neutral Si–N hydrolysis of Si(NH2)2F-NHSiH3 (Si3N4 cluster model) in water (in pure water, 3 extra waters treated explicitly, associative pathway other than the most favorable one found) was studied in r2SCAN-D4/SMD//B3LYP-D4 (remark: this method missed its lab check; the vibrations don't confirm a saddle; ωB97M-V's Si-N barriers are far below those from measured etch rates), where its Δ‡G at 25 °C (greatest increase from the reactants or any preceding local minimum) equals 45.2 kJ mol⁻¹.